DFT results

MgSiO3 post-perovskite, -1% (001) biaxial strain by SCAN+rVV10 => median optical transition energy E_med 14.62 eV